Relaxed structures from a DFT study of the reaction InCl3(g) → InCl2* + Cl* (dissociative adsorption; the two halves go to neighbouring atoms of two dimers in one row) at whichever two nearby dimer atoms give the lowest path (bare Ge and bare Ge) on clean Ge(001)-2×1

They can include metastable forms and reference structures, such as a clean host or a free molecule. Learned potentials proposed many of the starting structures, and made any amorphous part.

A slab (Cl3Ge112H32In), relaxed in r2SCAN+rVV10 with the first 64 atoms held:
148
Lattice="16.001 0 0 0 16.001 0 0 0 27.5" pbc="T T F"
H 2 0.829 6
H 6 0.829 6
H 10.001 0.829 6
H 14.001 0.829 6
H 2 3.171 6
H 6 3.171 6
H 10.001 3.171 6
H 14.001 3.171 6
H 2 4.829 6
H 6 4.829 6
H 10.001 4.829 6
H 14.001 4.829 6
H 2 7.171 6
H 6 7.171 6
H 10.001 7.171 6
H 14.001 7.171 6
H 2 8.83 6
H 6 8.83 6
H 10.001 8.83 6
H 14.001 8.83 6
H 2 11.172 6
H 6 11.172 6
H 10.001 11.172 6
H 14.001 11.172 6
H 2 12.83 6
H 6 12.83 6
H 10.001 12.83 6
H 14.001 12.83 6
H 2 15.172 6
H 6 15.172 6
H 10.001 15.172 6
H 14.001 15.172 6
Ge 2 2 7
Ge 6 2 7
Ge 10.001 2 7
Ge 14.001 2 7
Ge 2 6 7
Ge 6 6 7
Ge 10.001 6 7
Ge 14.001 6 7
Ge 2 10.001 7
Ge 6 10.001 7
Ge 10.001 10.001 7
Ge 14.001 10.001 7
Ge 2 14.001 7
Ge 6 14.001 7
Ge 10.001 14.001 7
Ge 14.001 14.001 7
Ge 0 2 8.414
Ge 4 2 8.414
Ge 8.001 2 8.414
Ge 12.001 2 8.414
Ge 0 6 8.414
Ge 4 6 8.414
Ge 8.001 6 8.414
Ge 12.001 6 8.414
Ge 0 10.001 8.414
Ge 4 10.001 8.414
Ge 8.001 10.001 8.414
Ge 12.001 10.001 8.414
Ge 0 14.001 8.414
Ge 4 14.001 8.414
Ge 8.001 14.001 8.414
Ge 12.001 14.001 8.414
Ge 4.04 0.002 9.821
Ge 7.984 -0.001 9.824
Ge 15.989 -0.001 9.831
Ge 4.005 4.001 9.826
Ge 7.936 4.001 9.832
Ge 12.004 4 9.839
Ge 15.93 4.002 9.827
Ge 4.039 7.995 9.815
Ge 7.989 7.999 9.82
Ge 12.08 7.996 9.821
Ge 15.983 7.997 9.824
Ge 4.001 12.004 9.813
Ge 7.947 12.002 9.816
Ge 12.053 12.009 9.811
Ge 15.95 12.002 9.827
Ge 12.071 15.997 9.833
Ge 10.031 0.006 11.149
Ge 1.96 3.996 11.148
Ge 10.048 7.967 11.127
Ge 10.008 12.008 11.1
Ge 9.958 4.016 11.176
Ge 2.014 7.996 11.15
Ge 1.973 11.997 11.157
Ge 2.021 15.987 11.168
Ge 6.015 0.025 11.305
Ge 5.964 4.011 11.33
Ge 13.963 4.009 11.346
Ge 6.012 7.972 11.291
Ge 14.037 8.003 11.346
Ge 5.966 12.008 11.294
Ge 13.989 11.999 11.346
Ge 14.037 15.997 11.352
Ge 10.055 10.008 12.44
Ge 1.991 2 12.54
Ge 1.982 5.994 12.537
Ge 2.013 9.99 12.53
Ge 10.003 13.98 12.518
Ge 10 1.993 12.557
Ge 9.958 6.013 12.581
Ge 2.022 13.988 12.556
Ge 5.94 9.984 12.696
Ge 5.934 14.021 12.735
Ge 5.975 2.01 12.786
Ge 14.01 2.005 12.806
Ge 5.984 6.006 12.8
Ge 13.982 6.009 12.821
Ge 14.043 10.006 12.822
Ge 14.052 13.989 12.827
Ge 8.092 10.01 13.848
Ge 8.026 14.047 14.027
Ge 3.901 1.868 14.136
Ge 11.915 1.908 14.145
Ge 8.052 2.193 14.134
Ge 0.081 5.87 14.148
Ge 3.897 6.131 14.128
Ge 11.911 9.818 14.116
Ge 3.904 9.853 14.073
Ge 3.904 14.108 14.125
Ge 11.918 14.168 14.123
Ge 0.095 2.122 14.152
Ge 8.061 5.941 14.156
Ge 11.882 6.169 14.164
Ge 0.143 10.149 14.172
Ge 0.144 13.828 14.19
Ge 3.008 4.001 14.926
Ge 10.981 4.035 14.921
Ge 1.022 7.994 14.909
Ge 11.16 11.99 14.932
Ge 1.019 15.99 14.914
Ge 8.991 0.103 14.951
Ge 8.809 8.082 15.168
Ge 3.285 11.959 15.154
Ge 8.646 11.984 15.188
Ge 8.598 4.052 15.744
Ge 3.411 8.012 15.731
Ge 3.403 15.986 15.74
Ge 11.389 0.026 15.752
Ge 0.619 3.998 15.76
Ge 11.327 8.032 15.815
Ge 0.736 11.976 15.859
Cl 7.53 8.615 17.118
Cl 4.747 11.783 17.109
In 7.303 11.246 17.296
Cl 7.387 11.416 19.616

A slab (Cl3Ge112H32In), relaxed in r2SCAN+rVV10 with the first 64 atoms held:
148
Lattice="16.001 0 0 0 16.001 0 0 0 27.5" pbc="T T F"
H 2 0.829 6
H 6 0.829 6
H 10.001 0.829 6
H 14.001 0.829 6
H 2 3.171 6
H 6 3.171 6
H 10.001 3.171 6
H 14.001 3.171 6
H 2 4.829 6
H 6 4.829 6
H 10.001 4.829 6
H 14.001 4.829 6
H 2 7.171 6
H 6 7.171 6
H 10.001 7.171 6
H 14.001 7.171 6
H 2 8.83 6
H 6 8.83 6
H 10.001 8.83 6
H 14.001 8.83 6
H 2 11.172 6
H 6 11.172 6
H 10.001 11.172 6
H 14.001 11.172 6
H 2 12.83 6
H 6 12.83 6
H 10.001 12.83 6
H 14.001 12.83 6
H 2 15.172 6
H 6 15.172 6
H 10.001 15.172 6
H 14.001 15.172 6
Ge 2 2 7
Ge 6 2 7
Ge 10.001 2 7
Ge 14.001 2 7
Ge 2 6 7
Ge 6 6 7
Ge 10.001 6 7
Ge 14.001 6 7
Ge 2 10.001 7
Ge 6 10.001 7
Ge 10.001 10.001 7
Ge 14.001 10.001 7
Ge 2 14.001 7
Ge 6 14.001 7
Ge 10.001 14.001 7
Ge 14.001 14.001 7
Ge 0 2 8.414
Ge 4 2 8.414
Ge 8.001 2 8.414
Ge 12.001 2 8.414
Ge 0 6 8.414
Ge 4 6 8.414
Ge 8.001 6 8.414
Ge 12.001 6 8.414
Ge 0 10.001 8.414
Ge 4 10.001 8.414
Ge 8.001 10.001 8.414
Ge 12.001 10.001 8.414
Ge 0 14.001 8.414
Ge 4 14.001 8.414
Ge 8.001 14.001 8.414
Ge 12.001 14.001 8.414
Ge 4.052 0.003 9.82
Ge 7.986 0 9.824
Ge 12.056 -0.001 9.829
Ge 15.98 0 9.826
Ge 4.018 4.003 9.833
Ge 7.943 4.002 9.834
Ge 12 4 9.836
Ge 15.936 4 9.824
Ge 4.054 7.994 9.817
Ge 7.984 7.995 9.817
Ge 12.065 7.993 9.817
Ge 15.989 7.999 9.822
Ge 4.012 12.003 9.821
Ge 7.96 12.003 9.825
Ge 12.033 12.007 9.814
Ge 15.942 12.003 9.825
Ge 2.024 0.003 11.146
Ge 1.966 4.002 11.146
Ge 2.03 8 11.147
Ge 10.029 7.968 11.124
Ge 1.972 12 11.149
Ge 10.002 12.003 11.137
Ge 9.961 4.013 11.184
Ge 10.022 15.996 11.157
Ge 6.021 0.02 11.317
Ge 14.023 0 11.337
Ge 5.979 4.016 11.348
Ge 13.967 4.001 11.328
Ge 6.019 7.975 11.31
Ge 14.033 7.996 11.321
Ge 5.98 12 11.311
Ge 13.977 12.006 11.332
Ge 1.995 2.002 12.537
Ge 1.995 6.001 12.538
Ge 2.002 10 12.539
Ge 10.059 9.978 12.455
Ge 1.992 14.003 12.532
Ge 10.037 13.994 12.54
Ge 10.003 1.989 12.556
Ge 9.966 6.014 12.582
Ge 5.962 9.983 12.737
Ge 5.993 2.008 12.799
Ge 13.996 2.003 12.794
Ge 6.018 6.013 12.832
Ge 13.99 5.998 12.787
Ge 14.004 9.996 12.774
Ge 5.951 14.013 12.756
Ge 13.993 14.006 12.806
Ge 8.112 9.964 13.922
Ge 3.904 1.878 14.134
Ge 0.082 2.129 14.132
Ge 8.075 2.184 14.149
Ge 0.076 5.87 14.126
Ge 3.908 6.137 14.133
Ge 11.914 6.158 14.132
Ge 11.907 9.815 14.07
Ge 3.915 9.866 14.137
Ge 0.082 10.124 14.123
Ge 0.086 13.871 14.132
Ge 3.895 14.139 14.135
Ge 8.053 14.06 14.058
Ge 11.914 1.891 14.15
Ge 8.102 5.94 14.209
Ge 11.903 14.154 14.157
Ge 0.983 0.001 14.92
Ge 3.005 4.01 14.921
Ge 11.007 4.032 14.917
Ge 0.977 7.996 14.917
Ge 3.014 11.998 14.913
Ge 9.041 0.106 14.973
Ge 8.756 11.978 15.126
Ge 11.258 11.956 15.097
Ge 8.973 8.054 15.215
Ge 0.614 4.003 15.744
Ge 0.623 11.993 15.741
Ge 3.374 0.009 15.751
Ge 11.428 0.022 15.785
Ge 8.631 4.033 15.765
Ge 3.37 7.998 15.755
Ge 11.475 8.023 15.782
Cl 8.178 8.648 17.388
Cl 11.447 11.666 17.411
In 8.742 11.232 17.61
Cl 8.416 11.405 19.901

A slab (Cl3Ge112H32In), relaxed in r2SCAN+rVV10 with the first 64 atoms held:
148
Lattice="16.001 0 0 0 16.001 0 0 0 27.5" pbc="T T F"
H 2 0.829 6
H 6 0.829 6
H 10.001 0.829 6
H 14.001 0.829 6
H 2 3.171 6
H 6 3.171 6
H 10.001 3.171 6
H 14.001 3.171 6
H 2 4.829 6
H 6 4.829 6
H 10.001 4.829 6
H 14.001 4.829 6
H 2 7.171 6
H 6 7.171 6
H 10.001 7.171 6
H 14.001 7.171 6
H 2 8.83 6
H 6 8.83 6
H 10.001 8.83 6
H 14.001 8.83 6
H 2 11.172 6
H 6 11.172 6
H 10.001 11.172 6
H 14.001 11.172 6
H 2 12.83 6
H 6 12.83 6
H 10.001 12.83 6
H 14.001 12.83 6
H 2 15.172 6
H 6 15.172 6
H 10.001 15.172 6
H 14.001 15.172 6
Ge 2 2 7
Ge 6 2 7
Ge 10.001 2 7
Ge 14.001 2 7
Ge 2 6 7
Ge 6 6 7
Ge 10.001 6 7
Ge 14.001 6 7
Ge 2 10.001 7
Ge 6 10.001 7
Ge 10.001 10.001 7
Ge 14.001 10.001 7
Ge 2 14.001 7
Ge 6 14.001 7
Ge 10.001 14.001 7
Ge 14.001 14.001 7
Ge 0 2 8.414
Ge 4 2 8.414
Ge 8.001 2 8.414
Ge 12.001 2 8.414
Ge 0 6 8.414
Ge 4 6 8.414
Ge 8.001 6 8.414
Ge 12.001 6 8.414
Ge 0 10.001 8.414
Ge 4 10.001 8.414
Ge 8.001 10.001 8.414
Ge 12.001 10.001 8.414
Ge 0 14.001 8.414
Ge 4 14.001 8.414
Ge 8.001 14.001 8.414
Ge 12.001 14.001 8.414
Ge 7.962 0.001 9.823
Ge 12.038 0.001 9.846
Ge 15.969 -0.001 9.838
Ge 4.018 3.996 9.823
Ge 7.961 4.006 9.836
Ge 12.041 4.005 9.827
Ge 15.957 3.998 9.814
Ge 4.025 7.997 9.811
Ge 7.964 7.999 9.808
Ge 12.061 7.995 9.825
Ge 15.967 7.998 9.828
Ge 4.014 12.006 9.82
Ge 7.967 12.001 9.834
Ge 12.06 12.005 9.814
Ge 15.965 12.002 9.817
Ge 4.033 15.999 9.821
Ge 1.977 3.993 11.148
Ge 2.001 8.002 11.15
Ge 10.009 8.013 11.114
Ge 10.036 12.044 11.131
Ge 9.986 0.001 11.164
Ge 10.01 4.014 11.164
Ge 1.98 12.002 11.155
Ge 2.01 15.984 11.163
Ge 5.982 3.981 11.324
Ge 14.003 3.987 11.325
Ge 5.997 7.991 11.286
Ge 5.978 12.026 11.308
Ge 14.013 12.008 11.325
Ge 5.999 15.993 11.313
Ge 14.014 8.01 11.356
Ge 14.007 15.98 11.36
Ge 1.994 1.996 12.538
Ge 1.986 5.995 12.526
Ge 9.98 6.05 12.547
Ge 2.012 9.994 12.529
Ge 10.04 10.01 12.466
Ge 10.004 2.017 12.555
Ge 2.021 13.992 12.557
Ge 9.98 14.012 12.567
Ge 5.928 5.992 12.749
Ge 5.931 9.999 12.706
Ge 5.977 1.984 12.786
Ge 14.015 1.992 12.803
Ge 14.028 5.987 12.791
Ge 14.046 10.023 12.811
Ge 5.986 14.01 12.793
Ge 14.02 13.976 12.835
Ge 8.07 10.091 13.884
Ge 3.905 1.845 14.137
Ge 8.057 1.814 14.132
Ge 0.099 2.113 14.147
Ge 11.92 2.091 14.137
Ge 11.927 5.825 14.116
Ge 0.102 5.862 14.146
Ge 8.003 5.97 14.088
Ge 3.882 6.124 14.131
Ge 3.893 9.87 14.08
Ge 11.921 10.189 14.108
Ge 3.908 14.099 14.117
Ge 8.078 14.092 14.108
Ge 0.138 10.162 14.166
Ge 0.128 13.819 14.178
Ge 11.901 13.827 14.158
Ge 9.003 3.902 14.948
Ge 3.014 3.979 14.92
Ge 1.014 8.005 14.9
Ge 11.231 8.009 14.929
Ge 1.01 15.973 14.911
Ge 10.998 15.96 14.913
Ge 8.71 8.086 15.115
Ge 3.262 11.971 15.173
Ge 8.763 12.006 15.245
Ge 11.397 3.973 15.746
Ge 3.403 8.016 15.726
Ge 8.61 15.949 15.728
Ge 3.393 15.967 15.738
Ge 0.626 3.987 15.757
Ge 11.324 11.976 15.815
Ge 0.72 11.983 15.855
Cl 4.615 11.819 17.134
Cl 7.956 8.502 17.21
In 7.258 11.398 17.303
Cl 7.114 11.196 19.622

A slab (Cl3Ge112H32In), relaxed in r2SCAN+rVV10 with the first 64 atoms held:
148
Lattice="16.001 0 0 0 16.001 0 0 0 27.5" pbc="T T F"
H 2 0.829 6
H 6 0.829 6
H 10.001 0.829 6
H 14.001 0.829 6
H 2 3.171 6
H 6 3.171 6
H 10.001 3.171 6
H 14.001 3.171 6
H 2 4.829 6
H 6 4.829 6
H 10.001 4.829 6
H 14.001 4.829 6
H 2 7.171 6
H 6 7.171 6
H 10.001 7.171 6
H 14.001 7.171 6
H 2 8.83 6
H 6 8.83 6
H 10.001 8.83 6
H 14.001 8.83 6
H 2 11.172 6
H 6 11.172 6
H 10.001 11.172 6
H 14.001 11.172 6
H 2 12.83 6
H 6 12.83 6
H 10.001 12.83 6
H 14.001 12.83 6
H 2 15.172 6
H 6 15.172 6
H 10.001 15.172 6
H 14.001 15.172 6
Ge 2 2 7
Ge 6 2 7
Ge 10.001 2 7
Ge 14.001 2 7
Ge 2 6 7
Ge 6 6 7
Ge 10.001 6 7
Ge 14.001 6 7
Ge 2 10.001 7
Ge 6 10.001 7
Ge 10.001 10.001 7
Ge 14.001 10.001 7
Ge 2 14.001 7
Ge 6 14.001 7
Ge 10.001 14.001 7
Ge 14.001 14.001 7
Ge 0 2 8.414
Ge 4 2 8.414
Ge 8.001 2 8.414
Ge 12.001 2 8.414
Ge 0 6 8.414
Ge 4 6 8.414
Ge 8.001 6 8.414
Ge 12.001 6 8.414
Ge 0 10.001 8.414
Ge 4 10.001 8.414
Ge 8.001 10.001 8.414
Ge 12.001 10.001 8.414
Ge 0 14.001 8.414
Ge 4 14.001 8.414
Ge 8.001 14.001 8.414
Ge 12.001 14.001 8.414
Ge 4.055 0.001 9.824
Ge 12.058 -0.001 9.829
Ge 15.984 0.003 9.827
Ge 4.013 3.996 9.818
Ge 7.942 4.004 9.829
Ge 12.015 4.004 9.83
Ge 15.952 3.998 9.818
Ge 4.053 8.001 9.822
Ge 7.977 7.999 9.825
Ge 12.058 8 9.821
Ge 15.994 8.001 9.823
Ge 4.011 12.006 9.818
Ge 7.936 12 9.824
Ge 12.025 11.998 9.827
Ge 15.956 12.004 9.82
Ge 7.979 15.995 9.825
Ge 1.979 4.008 11.146
Ge 10.024 7.977 11.142
Ge 9.971 12.005 11.142
Ge 10.02 15.999 11.146
Ge 2.027 0.011 11.152
Ge 9.969 3.987 11.163
Ge 2.029 8.014 11.155
Ge 1.981 12.001 11.152
Ge 14.026 0.009 11.335
Ge 5.966 3.988 11.32
Ge 13.987 3.986 11.315
Ge 6.02 8 11.327
Ge 14.026 8.005 11.316
Ge 5.963 12.01 11.321
Ge 13.991 12.013 11.319
Ge 6.021 15.999 11.327
Ge 1.993 2.014 12.544
Ge 10.014 1.982 12.54
Ge 2.008 6.003 12.522
Ge 1.982 10.015 12.541
Ge 10.002 9.983 12.513
Ge 2.001 14.01 12.532
Ge 9.992 13.992 12.545
Ge 10.033 6.004 12.563
Ge 6 1.993 12.789
Ge 13.984 2.004 12.805
Ge 5.971 5.988 12.775
Ge 14.054 5.993 12.753
Ge 5.956 10.012 12.773
Ge 14.077 10.012 12.767
Ge 5.985 14.003 12.794
Ge 14.016 14.005 12.791
Ge 11.967 10.046 14.049
Ge 3.911 1.867 14.133
Ge 11.88 1.893 14.115
Ge 0.073 2.13 14.135
Ge 8.09 2.123 14.12
Ge 8.058 5.791 14.107
Ge 0.138 5.931 14.096
Ge 11.974 5.923 14.111
Ge 3.898 6.156 14.13
Ge 3.891 9.855 14.137
Ge 0.133 10.104 14.141
Ge 8.059 10.163 14.079
Ge 0.095 13.867 14.134
Ge 8.074 13.886 14.133
Ge 3.9 14.126 14.137
Ge 11.93 14.177 14.13
Ge 0.984 0.002 14.921
Ge 9.004 0.005 14.914
Ge 3.036 4.009 14.913
Ge 8.726 7.979 14.906
Ge 2.993 11.992 14.908
Ge 10.978 12.089 14.938
Ge 0.886 8.018 15.232
Ge 11.223 8.005 15.185
Ge 11.085 3.916 15.289
Ge 3.375 0 15.748
Ge 11.389 0.032 15.743
Ge 0.629 4.026 15.693
Ge 0.612 11.992 15.745
Ge 8.582 11.998 15.74
Ge 8.563 3.972 15.78
Ge 3.405 8.001 15.79
In 14.137 5.827 16.644
Cl 11.735 8.029 17.34
Cl 15.951 8.038 17.318
Cl 11.98 3.805 17.359

A slab (Cl3Ge112H32In), relaxed in r2SCAN+rVV10 with the first 64 atoms held:
148
Lattice="16.001 0 0 0 16.001 0 0 0 27.5" pbc="T T F"
H 2 0.829 6
H 6 0.829 6
H 10.001 0.829 6
H 14.001 0.829 6
H 2 3.171 6
H 6 3.171 6
H 10.001 3.171 6
H 14.001 3.171 6
H 2 4.829 6
H 6 4.829 6
H 10.001 4.829 6
H 14.001 4.829 6
H 2 7.171 6
H 6 7.171 6
H 10.001 7.171 6
H 14.001 7.171 6
H 2 8.83 6
H 6 8.83 6
H 10.001 8.83 6
H 14.001 8.83 6
H 2 11.172 6
H 6 11.172 6
H 10.001 11.172 6
H 14.001 11.172 6
H 2 12.83 6
H 6 12.83 6
H 10.001 12.83 6
H 14.001 12.83 6
H 2 15.172 6
H 6 15.172 6
H 10.001 15.172 6
H 14.001 15.172 6
Ge 2 2 7
Ge 6 2 7
Ge 10.001 2 7
Ge 14.001 2 7
Ge 2 6 7
Ge 6 6 7
Ge 10.001 6 7
Ge 14.001 6 7
Ge 2 10.001 7
Ge 6 10.001 7
Ge 10.001 10.001 7
Ge 14.001 10.001 7
Ge 2 14.001 7
Ge 6 14.001 7
Ge 10.001 14.001 7
Ge 14.001 14.001 7
Ge 0 2 8.414
Ge 4 2 8.414
Ge 8.001 2 8.414
Ge 12.001 2 8.414
Ge 0 6 8.414
Ge 4 6 8.414
Ge 8.001 6 8.414
Ge 12.001 6 8.414
Ge 0 10.001 8.414
Ge 4 10.001 8.414
Ge 8.001 10.001 8.414
Ge 12.001 10.001 8.414
Ge 0 14.001 8.414
Ge 4 14.001 8.414
Ge 8.001 14.001 8.414
Ge 12.001 14.001 8.414
Ge 4.041 0.005 9.815
Ge 7.989 0.002 9.821
Ge 12.079 0.004 9.822
Ge 15.983 0.004 9.824
Ge 4.006 3.998 9.826
Ge 7.937 3.999 9.832
Ge 12.005 4 9.839
Ge 15.93 3.999 9.827
Ge 4.042 7.998 9.821
Ge 7.984 8.003 9.824
Ge 12.071 8.004 9.833
Ge 15.989 8.001 9.83
Ge 4.001 11.997 9.814
Ge 7.947 12 9.816
Ge 12.052 11.992 9.811
Ge 15.95 12 9.827
Ge 2.014 0.005 11.149
Ge 10.049 0.034 11.129
Ge 1.961 4.003 11.147
Ge 10.032 7.994 11.149
Ge 10.007 11.992 11.1
Ge 9.959 3.984 11.176
Ge 2.021 8.016 11.167
Ge 1.973 12.004 11.157
Ge 6.013 0.028 11.292
Ge 5.965 3.989 11.33
Ge 13.964 3.991 11.346
Ge 6.016 7.976 11.307
Ge 5.966 11.993 11.295
Ge 13.989 12.003 11.345
Ge 14.037 15.999 11.346
Ge 14.038 8.004 11.351
Ge 10.056 13.992 12.441
Ge 1.983 2.007 12.539
Ge 1.993 6.001 12.535
Ge 10.002 10.021 12.519
Ge 2.014 14.012 12.527
Ge 9.958 1.988 12.583
Ge 10.001 6.007 12.555
Ge 2.023 10.013 12.558
Ge 5.936 9.981 12.736
Ge 5.941 14.016 12.699
Ge 5.986 1.995 12.799
Ge 13.981 1.991 12.82
Ge 5.977 5.99 12.788
Ge 14.01 5.996 12.808
Ge 14.051 10.012 12.824
Ge 14.042 13.996 12.822
Ge 8.093 13.99 13.851
Ge 8.027 9.956 14.033
Ge 3.9 1.87 14.128
Ge 0.08 2.13 14.148
Ge 8.055 5.806 14.134
Ge 0.098 5.878 14.148
Ge 3.9 6.134 14.133
Ge 11.915 6.097 14.146
Ge 11.918 9.838 14.124
Ge 3.907 9.895 14.126
Ge 3.903 14.15 14.072
Ge 11.91 14.186 14.118
Ge 11.883 1.833 14.165
Ge 8.061 2.059 14.157
Ge 0.143 10.173 14.19
Ge 0.144 13.852 14.17
Ge 1.021 0.005 14.907
Ge 3.01 4 14.923
Ge 10.983 3.968 14.921
Ge 1.02 8.012 14.913
Ge 11.165 12.014 14.94
Ge 8.993 7.898 14.95
Ge 3.285 12.044 15.153
Ge 8.651 12.018 15.194
Ge 8.811 15.919 15.169
Ge 8.599 3.948 15.745
Ge 3.404 8.016 15.738
Ge 3.41 15.991 15.731
Ge 0.621 4.002 15.757
Ge 11.388 7.979 15.756
Ge 11.329 15.973 15.819
Ge 0.736 12.025 15.857
Cl 4.746 12.223 17.105
Cl 7.536 15.389 17.122
In 7.304 12.756 17.303
Cl 7.354 12.599 19.627

A slab (Cl3Ge112H32In), relaxed in r2SCAN+rVV10 with the first 64 atoms held:
148
Lattice="16.001 0 0 0 16.001 0 0 0 27.5" pbc="T T F"
H 2 0.829 6
H 6 0.829 6
H 10.001 0.829 6
H 14.001 0.829 6
H 2 3.171 6
H 6 3.171 6
H 10.001 3.171 6
H 14.001 3.171 6
H 2 4.829 6
H 6 4.829 6
H 10.001 4.829 6
H 14.001 4.829 6
H 2 7.171 6
H 6 7.171 6
H 10.001 7.171 6
H 14.001 7.171 6
H 2 8.83 6
H 6 8.83 6
H 10.001 8.83 6
H 14.001 8.83 6
H 2 11.172 6
H 6 11.172 6
H 10.001 11.172 6
H 14.001 11.172 6
H 2 12.83 6
H 6 12.83 6
H 10.001 12.83 6
H 14.001 12.83 6
H 2 15.172 6
H 6 15.172 6
H 10.001 15.172 6
H 14.001 15.172 6
Ge 2 2 7
Ge 6 2 7
Ge 10.001 2 7
Ge 14.001 2 7
Ge 2 6 7
Ge 6 6 7
Ge 10.001 6 7
Ge 14.001 6 7
Ge 2 10.001 7
Ge 6 10.001 7
Ge 10.001 10.001 7
Ge 14.001 10.001 7
Ge 2 14.001 7
Ge 6 14.001 7
Ge 10.001 14.001 7
Ge 14.001 14.001 7
Ge 0 2 8.414
Ge 4 2 8.414
Ge 8.001 2 8.414
Ge 12.001 2 8.414
Ge 0 6 8.414
Ge 4 6 8.414
Ge 8.001 6 8.414
Ge 12.001 6 8.414
Ge 0 10.001 8.414
Ge 4 10.001 8.414
Ge 8.001 10.001 8.414
Ge 12.001 10.001 8.414
Ge 0 14.001 8.414
Ge 4 14.001 8.414
Ge 8.001 14.001 8.414
Ge 12.001 14.001 8.414
Ge 7.952 0 9.815
Ge 12.039 0.001 9.832
Ge 4.031 3.998 9.827
Ge 7.958 4.001 9.829
Ge 12.041 4.001 9.814
Ge 15.97 4 9.815
Ge 4.033 8.002 9.814
Ge 7.958 7.997 9.821
Ge 12.035 7.997 9.839
Ge 15.978 8.003 9.829
Ge 4.03 12.003 9.831
Ge 7.965 12.006 9.835
Ge 12.045 12 9.825
Ge 15.963 11.999 9.822
Ge 4.034 15.999 9.811
Ge 15.978 15.999 9.824
Ge 10.008 4.024 11.138
Ge 9.982 15.993 11.139
Ge 2.016 0.003 11.152
Ge 1.992 4.011 11.151
Ge 2.017 8.014 11.158
Ge 9.981 8.018 11.16
Ge 1.989 11.995 11.153
Ge 10.013 11.999 11.151
Ge 5.994 4.004 11.336
Ge 14.003 4.002 11.306
Ge 5.992 8.016 11.307
Ge 14.012 8.021 11.333
Ge 5.996 11.994 11.337
Ge 14.004 11.981 11.329
Ge 5.989 15.982 11.309
Ge 14.015 15.979 11.325
Ge 1.997 2.009 12.534
Ge 9.994 2.016 12.505
Ge 2.001 6.004 12.533
Ge 1.979 10.012 12.55
Ge 10.02 10.015 12.549
Ge 2.002 14.004 12.534
Ge 9.993 14.01 12.548
Ge 10.026 5.998 12.552
Ge 5.963 1.978 12.762
Ge 14.054 1.992 12.751
Ge 5.97 6.021 12.77
Ge 14.059 6.002 12.759
Ge 5.99 9.998 12.796
Ge 14.012 9.999 12.828
Ge 5.984 13.997 12.793
Ge 14.017 13.983 12.791
Ge 11.952 1.941 14.043
Ge 8.054 1.807 14.076
Ge 3.902 1.859 14.131
Ge 0.099 2.124 14.142
Ge 0.135 5.918 14.117
Ge 11.966 6.049 14.096
Ge 3.902 6.165 14.133
Ge 8.058 6.205 14.099
Ge 3.903 9.845 14.135
Ge 8.087 9.854 14.122
Ge 0.115 10.097 14.137
Ge 11.895 10.096 14.119
Ge 0.095 13.846 14.138
Ge 11.933 13.805 14.133
Ge 3.901 14.118 14.137
Ge 8.074 14.1 14.132
Ge 3.041 4.012 14.898
Ge 8.699 4.003 14.876
Ge 3.002 11.978 14.908
Ge 8.999 11.973 14.912
Ge 10.978 15.89 14.938
Ge 0.984 15.982 14.92
Ge 11.181 3.973 15.172
Ge 0.89 8.017 15.227
Ge 11.107 8.058 15.276
Ge 0.646 4.018 15.714
Ge 0.621 11.974 15.747
Ge 11.381 11.953 15.745
Ge 3.375 15.993 15.748
Ge 8.581 15.983 15.744
Ge 3.406 8.002 15.797
Ge 8.582 8.009 15.789
In 14.072 5.995 16.682
Cl 15.95 8.025 17.329
Cl 12.095 8.074 17.322
Cl 11.556 3.899 17.356
